Simulation summary

According to HSE06+D3, tetragonal NaH$_2$N (space group P$\bar{4}$2$_1$m, #113) (biaxial ε$_∥$ = -0.5%, (001) plane) has an a-axis lattice constant of 4.288 Å, a density of 1.701 g/cc, a mean nearest-neighbour distance of 1.376 Å, a minimum first-shell distance around N of 1.024 Å, a distance from N to its farthest first-shell neighbor of 1.024 Å and an ε$_{zz}$ (z normal to the (001) plane) of 0.615 %. Measurements on unstrained NaH2N (Fddd) find a density of 1.39 g/cm³ (298 K).
At the r2SCAN+D4 level, cubic Cs$_2$SrCdCl$_6$ (space group Fm$\bar{3}$m, #225) shows a lowest zone-center optical phonon frequency (negative if imaginary) of -26.87 cm⁻¹, an average ε$_∞$ of 2.742, a n$_∞$ (orientational average) of 1.656 and a double refraction (n$_e$ − n$_o$) of 0.000.
According to PBEsol, Ag4TiTe2S2 (space group C2) has an effective mass of electrons of 2.07 m0.
At the PBEsol level, tetragonal Ti$_2$ZnSn (space group P4/mmm, #123) shows a ⟨ρλ⟩ (orientational average) of 11.44 10⁻¹⁶ Ω m², a (ρλ)_ab of 9.615 10⁻¹⁶ Ω m², a ρ$_0$ × λ (∥ c) of 18.43 10⁻¹⁶ Ω m², a ν$_{VRH}$ of 0.331, a polycrystalline P-wave velocity of 4.968 km s⁻¹ and a transverse acoustic velocity v$_T$ in polycrystalline form of 2.497 km s⁻¹.